First-principles data

A neutral vacant Mn site (Vac(Mn)) in Mn11Pd21 (#123) (Mn-rich limit) was studied in DFT (r2SCAN), where its E_f equals 2.17 eV.
A neutral Al vacancy in LiSrAl3N4 (P-1) (Al-rich) was studied in DFT (r2SCAN), where its E_f equals 8.21 eV.